First-principles data

monoclinic HfMnAu₆ [C2/m, no. 12] was studied in r²SCAN, where its mean Bader charge (Hf) equals 1.95 e, its mean Bader charge (Mn) equals 1.07 e and its mean Bader charge (Au) equals -0.50 e.